Computed values

Within r2SCAN + spin-orbit coupling, germanium(IV) sulfide (Ibam) is found to have a spin splitting of the valence band of 0.00 meV, a linear spin-splitting coefficient for holes of 0.00 eV Å, a spin-orbit-induced spin splitting in the conduction band of 0.00 meV and a linear spin-splitting coefficient of the conduction band of 0.00 eV Å.
CrNp₈S₁₇ (chromium neptunium sulfide) (C2/m) was studied in r2SCAN, where its plasma frequency equals 0.21 eV, its RMS Fermi velocity equals 0.86 ×10⁵ m/s, its ħω_p,min equals 0.12 eV, its max. plasma freq. equals 0.29 eV, its best-axis ρλ equals 582 ×10⁻¹⁶ Ω m² and its spin polarization of the current equals 100 %.
Within r2SCAN, Mn₄Ga₂CN (P3̄m1) is found to have an EFG tensor eigenvalue Vzz for N of 1.90 ×10²¹ V/m², an asymmetry parameter η of the N EFG tensor of 0.00, an absolute value of the nuclear quadrupole coupling constant of nitrogen of 0.940 MHz and a highest-frequency N NQR line of 0.705 MHz.
Within r2SCAN+rVV10, Y8CAs3Se3 (R-3m) is found to have a DOS at the Fermi level of 0.48 per eV per atom.
Within r2SCAN, Pd₈In₂Se (palladium indium selenide) (Immm) is found to have a resistivity–mean free path product along the worst axis of 24.5 ×10⁻¹⁶ Ω m².
Within r2SCAN, Ba2Sr5Ca (Pbam) is found to have a mean atomic volume of 57.2 Å3/atom.
Within r2SCAN, Ca3Zn7Ga4 (C2/m) is found to have an E_form of -0.36 eV per atom.
Within r2SCAN+rVV10, C₇H₈N₆O₂S (P1̄) is found to have an incompressibility of 17 GPa.